Simulation summary

Ni (nickel) [I4/mmm]
functional: optB88-vdW
density of electronic states g(E) within roughly 0.2 eV on either side of the Fermi level: 1.421 states/eV per atom
mean Fermi velocity ⟨v_F⟩: 3.178 10⁵ m/s
spin polarisation near the Fermi level: -65.14 %
largest on-site spin moment: 0.565 μ_B
experiment: Ni (fcc, Fm-3m): ordered moment = 0.6 μB (for Ni, 0 K, neutron diffraction)

zirconium tantalum vanadium germanide Zr2TaVGe2 [Immm]
functional: LDA (VWN)
density of electronic states g(E) within roughly 0.2 eV on either side of the Fermi level: 0.533 states/eV per atom

intermetallic Ca3Au2AgTl3 [P-62m], +3% (0001) biaxial strain
functional: TPSS
remark: doubtful
density of electronic states g(E) within roughly 0.2 eV on either side of the Fermi level: 0.566 states/eV per atom

intermetallic ZrPd [P4/nmm]
functional: PBEsol
density of electronic states g(E) within roughly 0.2 eV on either side of the Fermi level: 0.842 states/eV per atom
mean Fermi velocity ⟨v_F⟩: 3.062 10⁵ m/s
Poisson's ratio (Hill): 0.339
longitudinal sound velocity v_l (polycrystalline): 4.752 km/s
speed of sound (shear waves, polycrystal): 2.346 km/s
Debye characteristic temperature from elastic data: 298.7 K

B20 PtAl [P213], -2.4% uniaxial strain along [001]
functional: WC
density of electronic states g(E) within roughly 0.2 eV on either side of the Fermi level: 0.199 states/eV per atom

Fe [R-3m]
functional: r2SCAN+rVV10
density of electronic states g(E) within roughly 0.2 eV on either side of the Fermi level: 1.268 states/eV per atom
mean Fermi velocity ⟨v_F⟩: 3.136 10⁵ m/s

intermetallic CaCu2Sn2 [Cmcm]
functional: HSEsol+SOC
density of electronic states g(E) within roughly 0.2 eV on either side of the Fermi level: 0.278 states/eV per atom

intermetallic MoPt3Cu2 [P4/mmm], -0.5% (001) biaxial strain
functional: PBEsol
density of electronic states g(E) within roughly 0.2 eV on either side of the Fermi level: 0.585 states/eV per atom
strain-induced change in total energy: 0.703 meV/atom
mean in-plane stress σ_∥ (positive = tensile): -1.528 GPa

intermetallic CaZn [Cmcm], shear strain of +3.6% between the [100] and [010] directions
functional: BEEF-vdW
density of electronic states g(E) within roughly 0.2 eV on either side of the Fermi level: 0.832 states/eV per atom
strain-induced change in total energy: 1.613 meV/atom
shearing stress (τ): 0.524 GPa

palladium thallium antimonide Pd5TlSb [P4/mmm]
functional: LDA
density of electronic states g(E) within roughly 0.2 eV on either side of the Fermi level: 0.195 states/eV per atom

intermetallic Ta2Cr3Ni [R-3m]
functional: r2SCAN
density of electronic states g(E) within roughly 0.2 eV on either side of the Fermi level: 1.303 states/eV per atom

IrCo5Ag2 [Amm2], +1% uniaxial strain along [001]
functional: LDA
density of electronic states g(E) within roughly 0.2 eV on either side of the Fermi level: 1.402 states/eV per atom
spin polarisation near the Fermi level: -69.54 %
largest on-site spin moment: 1.755 μ_B

L21 MnCo2Ge, -1.5% (001) biaxial strain
functional: MS-PBEl
density of electronic states g(E) within roughly 0.2 eV on either side of the Fermi level: 0.326 states/eV per atom
mean Fermi velocity ⟨v_F⟩: 4.950 10⁵ m/s
spin polarisation near the Fermi level: 98.10 %
largest on-site spin moment: 3.111 μ_B
strain-induced change in total energy: 4.649 meV/atom
mean in-plane stress σ_∥ (positive = tensile): -4.324 GPa
experiment: unstrained MnCo2Ge (Fm-3m): ordered moment = 3.61 μB (for Mn, spin moment, neutron scattering)

intermetallic Sr2IrPtGa4 [Amm2], -0.75% (001) biaxial strain
functional: LDA
density of electronic states g(E) within roughly 0.2 eV on either side of the Fermi level: 0.457 states/eV per atom

intermetallic TiNb2Cd [P4_2/mmc]
functional: HSE06
density of electronic states g(E) within roughly 0.2 eV on either side of the Fermi level: 0.916 states/eV per atom

intermetallic TiTaMo4 [F-43m]
functional: PBEsol
density of electronic states g(E) within roughly 0.2 eV on either side of the Fermi level: 0.738 states/eV per atom

thorium copper antimonide ThCu2Sb2 [P-3m1]
functional: HSE06
density of electronic states g(E) within roughly 0.2 eV on either side of the Fermi level: 0.082 states/eV per atom

Co6BSiGe [P-6], no spin
functional: WC
density of electronic states g(E) within roughly 0.2 eV on either side of the Fermi level: 1.574 states/eV per atom

RuCo3Ni2 [Amm2]
functional: HISS
density of electronic states g(E) within roughly 0.2 eV on either side of the Fermi level: 0.289 states/eV per atom
spin polarisation near the Fermi level: -10.47 %
largest on-site spin moment: 2.268 μ_B

W (tungsten) [Pm-3n]
functional: PBEsol
density of electronic states g(E) within roughly 0.2 eV on either side of the Fermi level: 0.307 states/eV per atom

intermetallic Nb5Mn [P4/mmm]
functional: optB88-vdW
density of electronic states g(E) within roughly 0.2 eV on either side of the Fermi level: 0.963 states/eV per atom

Ge3Pb3C4 [R3m]
functional: MS-PBEl
density of electronic states g(E) within roughly 0.2 eV on either side of the Fermi level: 0.305 states/eV per atom

scandium hafnium iron germanide ScHfFeGe2 [C2/m]
functional: GAM
density of electronic states g(E) within roughly 0.2 eV on either side of the Fermi level: 0.736 states/eV per atom

intermetallic TaFe4Cd [F-43m]
functional: SOGGA11
density of electronic states g(E) within roughly 0.2 eV on either side of the Fermi level: 0.801 states/eV per atom
spin polarisation near the Fermi level: 9.14 %
largest on-site spin moment: 1.682 μ_B

In5NAs2Sb2 [R3m]
functional: HSE06
density of electronic states g(E) within roughly 0.2 eV on either side of the Fermi level: 0.113 states/eV per atom

TiPt [R-3m]
functional: LAK
density of electronic states g(E) within roughly 0.2 eV on either side of the Fermi level: 1.225 states/eV per atom
mean Fermi velocity ⟨v_F⟩: 3.281 10⁵ m/s

scandium copper silicide ScCu2Si2 [I4/mmm], under an applied pressure of 16 GPa
functional: r2SCAN
density of electronic states g(E) within roughly 0.2 eV on either side of the Fermi level: 0.201 states/eV per atom

1T-titanium ditelluride [P-3m1], +1% uniaxial deformation along [11-20]
functional: r2SCAN+rVV10
density of electronic states g(E) within roughly 0.2 eV on either side of the Fermi level: 0.417 states/eV per atom
mean Fermi velocity ⟨v_F⟩: 4.018 10⁵ m/s

intermetallic NbFeIrNi [Pmmm], -4.5% (001) biaxial strain
functional: TPSS
density of electronic states g(E) within roughly 0.2 eV on either side of the Fermi level: 0.565 states/eV per atom
mean Fermi velocity ⟨v_F⟩: 4.047 10⁵ m/s
spin polarisation near the Fermi level: -38.33 %
largest on-site spin moment: 1.650 μ_B

titanium palladium silicide TiPd5Si [P4/mmm]
functional: LDA (VWN)
density of electronic states g(E) within roughly 0.2 eV on either side of the Fermi level: 0.464 states/eV per atom

Fe2Ga2Se5 [P-3m1]
functional: PBEsol+SOC
remark: not the ground state
density of electronic states g(E) within roughly 0.2 eV on either side of the Fermi level: 0.991 states/eV per atom
largest on-site spin moment: 3.189 μ_B
magnitude of the largest atomic orbital magnetic moment: 0.154 μ_B

Hf2VS2Se4 [Cm]
functional: rev-vdW-DF2
density of electronic states g(E) within roughly 0.2 eV on either side of the Fermi level: 0.484 states/eV per atom
spin polarisation near the Fermi level: 79.52 %
largest on-site spin moment: 1.171 μ_B